First-principles data

Cu2HgGeS2Te2 (C2) (+2% biaxial strain in the (010) plane, other dimensions held) was studied in r²SCAN (remark: without LO-TO splitting), where its highest zone-center phonon equals 309 cm-1.
ZnHg3Se2Te2 (R3m, no. 160) was studied in Stillinger-Weber (force field) (remark: without LO-TO splitting), where its highest zone-center phonon equals 269 cm-1.
Within r²SCAN, ZnCo4 (I4/m, no. 87) (at a pressure of 16 GPa) (remark: without LO-TO splitting) is found to have a highest zone-center phonon of 308 cm-1.
PtRh2Ru (I-4m2, no. 119) was studied in HSE06 (remark: without LO-TO splitting), where its highest zone-center phonon equals 221 cm-1.